Computed values

[optB88-vdW//rev-vdW-DF2] adlayer of acac on Si-terminated CoSi2(111), 1.12 nm² cell, acac: acetylacetonate (remark: not checked against measurements; the surface itself rearranges; the thin slab's top layer has slid): adsorbate formation energy, averaged over all adsorbates at 4.5/nm², with respect to CH4(g), H2O(g) and H2(g) = 4.57 eV, adsorbate formation energy, averaged over all adsorbates at 5.4/nm², with respect to CH4(g), H2O(g) and H2(g) = 4.82 eV
[r²SCAN] a-InGaZnO4 at a low density of 5.24 g/cm³, In atom (bonded to 5 O; 2.66 Å from the defect) at interstitial H (charge +1; as a hydroxyl; nearest metals Ga at 2.5 Å, Ga at 2.6 Å, Zn at 2.6 Å, In at 2.7 Å and Ga at 2.9 Å) (remark: such values missed their lab check, which had only other elements; a learned potential made the glass; the sign means little, as η is near 1): indium-115 quadrupolar coupling C_Q = 247 MHz, asymmetry parameter of the nuclear quadrupole interaction = 0.98
[HISS] Cl_O defect in a-In-Ga-Zn-O with a cation ratio of In:Ga:Zn = 1:4:1, at an O site originally bonded to Ga at 1.82 Å, Zn at 1.96 Å, In at 2.08 Å, Fermi level at the conduction band minimum, against ½Cl2 and ½O2 (remark: a learned potential made the glass; not checked against measurements; one site in one model): defect formation energy, q = +1 = 2.75 eV
[r2SCAN+rVV10] near-interface Si dangling bond (back bonds: 2 N, 1 O) in Si4O5N2 on Si(001), 1.9 Å into the amorphous Si4O5N2 from interface 1, total charge 0, reaction: Si-H + HCl → Si-Cl + H2 (remark: one path at one site in one model; not checked against measurements): ΔEIS relative to a lone neutral passivated DB and HCl gas = -0.42 eV, energy at the top of the reaction barrier, taking the isolated uncharged passivated site plus HCl in vacuum as zero = 1.34 eV, relative energy of the final state (zero = neutral passivated site alone + HCl gas) = -0.72 eV, ΔE of reaction, isolated reactants to isolated products = -0.62 eV